Computed values

Si/Ti-terminated TiSi(210) with one Si atom 3.4 Å below the surface replaced by S (b shortest, a longest axis (b < c < a)) was studied in rev-vdW-DF2, where its height of S relative to the top atomic plane of the clean surface equals -3.28 Å, its shift of S from its lattice site equals 0.18 Å, its shortest d(S–Ti) equals 2.39 Å, its shortest d(S–Si) equals 2.59 Å, its AIM atomic charge q_S equals -1.42 e and its maximum atomic displacement d_max in the host equals 0.11 Å. Within r2SCAN, a Zn atom (bonded to 4 O; 3.19 Å from the defect) at an O vacancy with one H 4.1 Å away (charge -1; as H on metal; the missing O was bonded to 2 In and 2 Zn; the metals nearest to the vacant site are Zn at 1.6 Å, In at 1.8 Å, In at 2.5 Å, In at 3.1 Å and Zn at 3.3 Å) in amorphous oxide of In and Zn in the atomic ratio 1:1 (remark: not checked against measurements; a learned potential made the glass; metals trap two of the electrons, and in HSE06 such forms are almost never as stable as charge +1; without the cell's charged background, about 0.2 eV higher per unit of positive charge; with the core hole its sign may differ) is found to have an initial-state Zn 1s core-level binding energy shift relative to the Zn average in the defect-free film of -0.09 eV and an initial-state chemical shift of the Zn 1s XPS binding energy from the same atom's defect-free value of -0.07 eV. Within HSE06 on r2SCAN geometries, an O atom (bonded to 2 In and 1 Ga; 3.12 Å from the defect) at an O vacancy (charge 0; the missing O was bonded to 2 In and 1 Ga; nearest metals In at 1.6 Å, Ga at 1.6 Å, In at 2.3 Å, In at 3.2 Å and Ga at 3.5 Å) in amorphous oxide of In and Ga in the atomic ratio 3:1 (remark: such values missed their lab check; a learned potential made the glass) is found to have a ¹⁷O quadrupolar coupling constant C_Q of 3.43 MHz. Within PBEsol ΔSCF on r2SCAN+rVV10 geometries, a C atom (in C9H24N3O3Zr; bonded to H, N, C and O) of the adsorbed product of the step O-Zr(NEtMe)3* + O3 → O-Zr(NEtMe)2(NMeCHMe-OOOH)* (earlier: Zr(NEtMe)4 binds at O-H and loses NEtMe as HNEtMe) on α-cristobalite SiO2(101) slab with single (Q3) silanols at a coverage of 4.9 nm⁻² (θ = 0.61 nm⁻²) (remark: not checked against measurements; the product may have lower forms) is found to have a C 1s CLS relative to the free Zr(NEtMe)4 molecule, C bound to 2 H, N and C of 1.12 eV. a bilayer of WSSe (S-W-Se from the bottom) on WSSe (Se-W-S from the bottom) in AbA BcB stacking (at -2% biaxial strain, sites lettered from the bottom, anions in capitals) was studied in HSE06 on r2SCAN+rVV10 geometries (remark: not checked against measurements), where its valence band splitting at the K point (top two bands) equals 56 meV and its average electrostatic potential at the top-layer atoms relative to the bottom-layer atoms equals -51.5 mV. The recoil ejection of Si from the surface of bare Si0.5Ge0.5(100)-p(2×2) with asymmetric dimers (kick along the outward normal to the Si atom, which has 3 Si-Ge and 1 Si-Si bonds to the surface and lies 1.55 Å below the highest atom, 1.22 nm² cell at 0 K, one trajectory after a recoil of 9.686 eV) was studied in r2SCAN molecular dynamics, where its outward normal displacement of Si at t = 61.34 fs equals 3.56 Å, its outward normal displacement of Si at t = 75.01 fs equals 4.03 Å, its outward normal displacement of Si at t = 94.04 fs equals 4.56 Å and its outward normal displacement of Si at t = 116.33 fs equals 5.06 Å. Within TASK, the Si_Ga substitutional defect near the SiO2/GaN interface, polar-face model (SiO2/GaN interface 1, gallium-polar (0001) orientation of the GaN, 3.3 Å into the GaN) (remark: one site in one model; one charge is only metastable; the same calculation in HSE06 missed its lab check) is found to have a Fermi level position above the GaN VBM where the stable charge state changes between 0 and -1 of 3.35 eV. An O atom (bonded to 3 In; 2.95 Å from the defect) at interstitial H (charge -1; as a hydroxyl; nearest metals In at 2.5 Å, In at 2.6 Å, In at 2.8 Å, In at 2.9 Å and In at 3.0 Å) in amorphous In2O3 was studied in r2SCAN (remark: not checked against measurements; a learned potential made the glass; it may ionize in a larger cell; metals trap two of the electrons, and in HSE06 such forms are almost never as stable as charge +1; includes a lasting rearrangement of the glass; without the cell's charged background, about 0.2 eV higher per unit of positive charge; with the core hole its sign may differ), where its initial-state O 1s core-level binding energy shift relative to the O average in the defect-free film equals -0.44 eV and its initial-state chemical shift of the O 1s XPS binding energy from the same atom's defect-free value equals -0.07 eV.